| Compound | Space group | System | Theory | Ionization potential [eV] | experiment |
|---|---|---|---|---|---|
| Hf₂ZrS₆ | C2/m, #12 | 2D form, 2-layer | SCAN | 6.67 | - |
| alpha-tin monoxide | - | 2D form, 3-layer | r2SCAN+D3(BJ) | 4.42 | SnO (P4/nmm): ionisation energy 4.65 eV (film, p-type, measured in air, photoelectron spectroscopy in air) |